Calculations on a vacancy of O next to interstitial H in HfSiO4 (I41/amd) (charge +1) with DFT-r2SCAN (remark: such values missed their lab check; the H fills the vacancy; the frozen core may make Si's shifts 10 to 20% too large) yield an initial-state Si 2p core-level binding energy shift relative to the pristine crystal for an atom 1.6 Å from the defect center of 0.57 eV, an initial-state Si 2p core-level binding energy shift relative to the pristine crystal for an atom 3.2 Å from the defect center of 0.34 eV and an initial-state Si 2p core-level binding energy shift relative to the pristine crystal for an atom 4.0 Å from the defect center of 0.47 eV.